First-principles data

We ran rigid-ion Morse (force field) on CaMnO2 (Pmmm) (3:3 superlattice) and found that its volume is 12.4 Å³ per atom. When AuLa2Si2Zn (P-6m2) is calculated with SOGGA, the volume is 22.1 Å³ per atom. When AlCu2Nb (P4/mmm) is calculated with MACE-MPA-0 (machine-learned potential), the volume is 13.9 Å³ per atom. When AlAu4GaMg2 (P-3m1) (1:1 superlattice) is calculated with PET-OMAD-S (machine-learned potential), the volume is 17.7 Å³ per atom.